Simulation summary

Crystal & Space group & Theory & Result \\
\hline
BaZn2Ti2O7 & Imm2, No. 44 & r2SCAN & hole mass (along a) 1.6 m_e; hole mass (along b) 8.4 m_e \\
YIn(AsO4)2 & I-4m2, No. 119 & r2SCAN & hole mass (in the ab plane) 2.8 m_e; hole mass (along c) 5.4 m_e \\
chalcopyrite BeSiAs2 & I-42d & r2SCAN & hole mass (in the ab plane) 0.35 m_e; hole mass (along c) 0.36 m_e \\
Bi3AlSe6 & Cmc21, No. 36 & r2SCAN+rVV10 & hole mass (along c) 0.36 m_e; hole mass (along a) 2.8 m_e; hole mass (along b) 4.4 m_e \\
NiFeF4 & Pnc2, No. 30 & r2SCAN+U & hole mass (along a) 21 m_e \\
PbGa2UCl8 & P2/m, No. 10 & r2SCAN+rVV10 & hole mass (at 11° from a) 17 m_e \\
TlBiVI6 & P312, No. 149 & r2SCAN+U+rVV10 & hole mass (in the ab plane) 10 m_e; hole mass (along c) 9.5 m_e \\
C4H12N2O10Se2V2 & P21/c & r2SCAN+rVV10 & hole mass (along b) 1.7 m_e; hole mass (along c) 4.5 m_e \\
Na3Cr2PuS6 & C2/m, No. 12 & r2SCAN & hole mass (at 12° from a) 2.0 m_e; hole mass (at 12° from the normal to the ab plane) 5.0 m_e; hole mass (along b) 16 m_e \\
RaPbF4 & P4/nmm & r2SCAN+rVV10 & hole mass (in the ab plane) 2.5 m_e \\
NpHfSe4 & Imma & r2SCAN+rVV10 & hole mass (along b) 1.5 m_e; hole mass (along c) 2.2 m_e; hole mass (along a) 3.2 m_e \\
RbK5I6 & C2/m, No. 12 & r2SCAN+rVV10 & hole mass (at 3° from [101]) 2.3 m_e; hole mass (along b) 2.4 m_e; hole mass (at 3° from [10−1]) 2.4 m_e \\